First-principles data

In experiments on N4Si3 (amorphous), the electron mass is 0.5 m_e (film, approximate value). With PBEsol, we obtain for willemite-II N4Si3 (#220) (biaxial ε_∥ = +3%, (001) plane) (remark: doubtful) an electron effective mass m* of 0.57 m₀. Calculations on orthorhombic HfO8Ti3 (#71) ((001)-plane biaxial strain: +3.6%, cell clamped out of plane) with GFN1-xTB (tight binding) (remark: doubtful) yield an electron effective mass m* of 1.57 m₀. Calculations on rhombohedral Li2NbO6Ta (#148) with mBJ yield an electron effective mass m* of 0.80 m₀. With r²SCAN, we obtain for monoclinic Ba2O9SrTi3 (#6) (biaxial ε_∥ = +1.2%, (001) plane) an electron effective mass m* of 0.67 m₀. With PBE, we obtain for InGa2Al2As5 (Imm2) an electron effective mass m* of 0.04 m₀. With r²SCAN, we obtain for monoclinic Al2GeO7Si (#8) an electron effective mass m* of 0.45 m₀. With PBE, we obtain for Sc2InGaO6 (P-3m1) an electron effective mass m* of 0.29 m₀. With LDA, we obtain for calcite-type NNaO3 (at a pressure of 6 GPa) an electron effective mass m* of 2.70 m₀.